With B2GP-PLYP-D3(BJ)//ωB97X-D3(BJ), we obtain for the gas-phase ion-pair formation e⁻ + MoCp(allyl)(CO)2 → MoCp(CO)2⁺ + allyl⁻ + e⁻ (remark: not checked against measurements; a ground state's spin is unsure) a thermodynamic threshold energy at 0 K of 10.26 eV.
Calculations on the gas-phase dissociative electron attachment e⁻ + C6H5Br → C6H4Br (SMILES Brc1[c]cccc1) + H⁻ (parent molecule: bromobenzene) with PBE0-D3(BJ)//ωB97X-D3(BJ) (remark: not checked against measurements) yield a thermodynamic threshold energy at 0 K of 4.13 eV.
With ωB97M-V//ωB97X-D3(BJ), we obtain for the gas-phase dissociative ionization e⁻ + Si(nPr)(OMe)2 → Si(nPr)(OMe)⁺ + OCH3 + 2 e⁻ (remark: not checked against measurements) a thermodynamic threshold energy at 0 K of 10.83 eV.
With r2SCAN-D4//ωB97X-D3(BJ), we obtain for Br–F bond scission on electron attachment to gas-phase BrF giving Br⁻ and neutral F (remark: not checked against measurements) a thermodynamic threshold energy at 0 K of -0.79 eV.